Simulation summary

## H adatom on Rh(111) precovered with 4.0 Cl atoms per nm², surface cell area 1.01 nm²
optB88-vdW//rev-vdW-DF2 results
remark: the same calculation in rev-vdW-DF2 missed its lab check on clean surfaces
formation energy E_f with respect to gaseous H₂: -0.26 eV
weakening of adsorption relative to the clean surface (positive if weaker): 0.20 eV